DFT results

crystal & symmetry & method & E_form [eV atom⁻¹] \\
\hline
Ag8Zn4MnSc3F28 & Pm & r²SCANh & -2.6 \\